Simulation summary

bare zinc-blende ZnS(110), recoil ejection of S from the surface, PKA: S with 3 S–Zn bonds to the surface, depth from topmost atom: 0.01 Å, direction: outward normal, cell: 1.22 nm², temperature: 0 K | r2SCAN molecular dynamics (remark: not checked against measurements) | outward kinetic energy of escaped sulfur (estimated, 7.819 eV recoil): 0.15 eV | outward kinetic energy of escaped sulfur (estimated, 9.714 eV recoil): 2.40 eV
WS2 monolayer, recoil ejection of S from the surface, kick 25° from the outward normal at a random open azimuth to the S atom, which has 3 S-W bonds to the surface and is outermost, 1.39 nm² cell at 0 K | r2SCAN molecular dynamics (remark: not checked against measurements) | outward kinetic energy of escaped sulfur (estimated, 6.614 eV recoil): 0.01 eV | outward kinetic energy of escaped sulfur (estimated, 6.978 eV recoil): 0.34 eV | outward kinetic energy of escaped sulfur (estimated, 10.02 eV recoil): 2.85 eV